* RuNb4S8 [P6_3/mmc]: DFT-r2SCAN shear modulus 73.7 GPa, Young's modulus 179 GPa, Poisson ratio 0.21, density 5.25 g/cm³, hydrostatic bulk modulus 103 GPa, universal anisotropy index 0.06
* Bi4GeSe7 [P-3m1]: r2SCAN+rVV10 volume 27.9 Å³/atom
* FrBe2(BO3)F2 [R32]: DFT-HSE06 theoretical least direct gap 7.31 eV, theoretical band gap with spin-orbit coupling 7.26 eV, theoretical least direct gap with spin-orbit coupling 7.30 eV
* Mg3InGa [P2_1/m]: DFT-r2SCAN electrons per atom (filled shells, In 5s) 1.5, band centre from the Fermi level (filled shells, In 5s) -5.60 eV, electrons per atom (filled shells, In 5p) 3.0, band centre from the Fermi level (filled shells, In 5p) -3.01 eV, electrons per atom (filled shells, Ga 4s) 1.6, band centre from the Fermi level (filled shells, Ga 4s) -5.81 eV
* SrMnAuP [P4/nmm]: DFT-r2SCAN states at the Fermi level per eV per atom of its element (Sr 4d) 0.39, states at the Fermi level per eV per atom of its element (Mn 3d) 0.61, states at the Fermi level per eV per atom of its element (Au 5d) 0.052, states at the Fermi level per eV per atom of its element (P 3p) 0.054
* C18H12F4N2S2 [P21/c]: r2SCAN+rVV10 energy above hull 357 meV/atom, cohesive energy 5.06 eV/atom, density 1.64 g/cm³
* Fe4Co2SnSi [P-4m2]: DFT-r2SCAN sizes of spin moments (with spin-orbit coupling, Co) 1.37 μB, net spin moment (with spin-orbit coupling) 12.00 μB per formula unit
* Sr3Rh3Zn [Cmcm]: DFT-r2SCAN reflectance (450 nm) 46 %, reflectance (550 nm) 52 %, reflectance (633 nm) 54 %, reflectance (650 nm) 54 %
* SrCaPt [Pnma]: DFT-r2SCAN nearest neighbours (Ca–Pt) 2.96 Å, nearest neighbours (Sr–Pt) 3.34 Å
* ScZr [C2/m]: DFT-r2SCAN interband ε2 (3 eV) 14, interband ε2 (5 eV) 6.5
* Sc4Ni3Pt2 [C2/m]: DFT-r2SCAN interband ε2 (3 eV) 13, interband ε2 (5 eV) 11
* La2Rh3PtAs4 [P-4m2]: DFT-r2SCAN sizes of spin moments (with spin-orbit coupling, Pt) 0.18 μB